Computed values

Cd<sub>9</sub>InSb<sub>2</sub> (P-3m1); MACE-MPA-0 (machine-learned potential); lowest optical-branch frequency at the BZ center (negative for an imaginary mode): -26.58 cm^-1
tetragonal RbK4CuO2Te (P4/mmm); r2SCAN; lowest optical-branch frequency at the BZ center (negative for an imaginary mode): 64.28 cm^-1; mean electronic dielectric constant ε<sub>∞</sub>: 3.215; isotropically averaged refractive index n(λ → ∞): 1.793
Ti<sub>6</sub>GaO (R-3); PBEsol; lowest optical-branch frequency at the BZ center (negative for an imaginary mode): 101.5 cm^-1; ρ<sub>ab</sub> (phonon-limited, 300 K): 119.2 μΩ cm; phonon-limited resistivity along the c axis at 300 K: 67.54 μΩ cm; EPC constant λ: 0.430; electron mean free path at 300 K: 2.035 nm
LaLuCu<sub>2</sub>O<sub>2</sub>Se<sub>2</sub> (P4mm), -1.6% uniaxial strain along [100]; PBEsol; lowest optical-branch frequency at the BZ center (negative for an imaginary mode): 54.86 cm^-1
CoCrO<sub>3</sub> (R-3); MACE-MPA-0 (machine-learned potential); lowest optical-branch frequency at the BZ center (negative for an imaginary mode): 183.3 cm^-1
Th<sub>3</sub>Se<sub>3</sub>H<sub>3</sub>IBr<sub>2</sub> (Cm); HSE06+D3(BJ); lowest optical-branch frequency at the BZ center (negative for an imaginary mode): 58.65 cm^-1
barium disilicide (BaSi<sub>2</sub>) (P4<sub>3</sub>32); PBEsol+D3; lowest optical-branch frequency at the BZ center (negative for an imaginary mode): 56.76 cm^-1
perovskite potassium tantalate, started as Pm-3m; r2SCAN (remark: doubtful); lowest optical-branch frequency at the BZ center (negative for an imaginary mode): 49.20 cm^-1
Ta<sub>2</sub>Si<sub>3</sub>C<sub>4</sub>Ge (I-4m2), -1.5% biaxial strain in the (110) plane; PET-OMat-S (machine-learned potential); lowest optical-branch frequency at the BZ center (negative for an imaginary mode): 51.47 cm^-1
Na<sub>2</sub>TlSbSe<sub>4</sub> (I-42m); r2SCAN; lowest optical-branch frequency at the BZ center (negative for an imaginary mode): 25.90 cm^-1; mean electronic dielectric constant ε<sub>∞</sub>: 5.471; isotropically averaged refractive index n(λ → ∞): 2.339
ZrCo<sub>3</sub>B (Pm-3m); GAM; lowest optical-branch frequency at the BZ center (negative for an imaginary mode): 137.1 cm^-1
ZrTiRu (I4mm); PBEsol; lowest optical-branch frequency at the BZ center (negative for an imaginary mode): 167.1 cm^-1; ρ<sub>ab</sub> (phonon-limited, 300 K): 22.46 μΩ cm; phonon-limited resistivity along the c axis at 300 K: 57.32 μΩ cm; EPC constant λ: 0.579; electron mean free path at 300 K: 3.879 nm
RhNiHg2 (P4/mmm); PBEsol; lowest optical-branch frequency at the BZ center (negative for an imaginary mode): 44.05 cm^-1
WTlOBr<sub>4</sub> (C2/m); rVV10; lowest optical-branch frequency at the BZ center (negative for an imaginary mode): 34.43 cm^-1
K<sub>5</sub>H<sub>4</sub>F (R-3m), +2.4% shear strain between [0001] and [11-20]; r2SCAN; lowest optical-branch frequency at the BZ center (negative for an imaginary mode): 49.94 cm^-1
Ga<sub>4</sub>AlPAs<sub>4</sub> (R3m), -2.25% biaxial strain in the (0001) plane; r2SCAN; lowest optical-branch frequency at the BZ center (negative for an imaginary mode): 47.87 cm^-1
MoNi<sub>2</sub>Al (P4/mmm), +3% shear strain between [110] and [001]; r2SCAN; lowest optical-branch frequency at the BZ center (negative for an imaginary mode): 157.5 cm^-1
BaAl2S4 (I422); PBEsol; lowest optical-branch frequency at the BZ center (negative for an imaginary mode): 45.62 cm^-1; mean electronic dielectric constant ε<sub>∞</sub>: 4.657; isotropically averaged refractive index n(λ → ∞): 2.158; optical birefringence (extraordinary minus ordinary): 0.086
TaIrPtNi (Pmmm); PBEsol; lowest optical-branch frequency at the BZ center (negative for an imaginary mode): 85.84 cm^-1
nickel diselenide (NiSe<sub>2</sub>) (P-3m1), +2.4% biaxial strain in the (0001) plane, other dimensions held; HSE06+D3(BJ); lowest optical-branch frequency at the BZ center (negative for an imaginary mode): 128.8 cm^-1
Tl<sub>3</sub>FBr<sub>2</sub> (Immm); PBEsol; lowest optical-branch frequency at the BZ center (negative for an imaginary mode): -107.9 cm^-1; mean electronic dielectric constant ε<sub>∞</sub>: 5.489; isotropically averaged refractive index n(λ → ∞): 2.343
MoNi<sub>2</sub> (Fd-3m); EAM (force field); lowest optical-branch frequency at the BZ center (negative for an imaginary mode): 64.58 cm^-1
LiCu3TiTe4 (P-43m), +1.5% biaxial strain in the (111) plane; r2SCAN; lowest optical-branch frequency at the BZ center (negative for an imaginary mode): 60.20 cm^-1; mean electronic dielectric constant ε<sub>∞</sub>: 8.322; isotropically averaged refractive index n(λ → ∞): 2.885
Mo<sub>3</sub>IrRhAl<sub>3</sub> (P3m1); PET-OMAD-S (machine-learned potential); lowest optical-branch frequency at the BZ center (negative for an imaginary mode): 98.42 cm^-1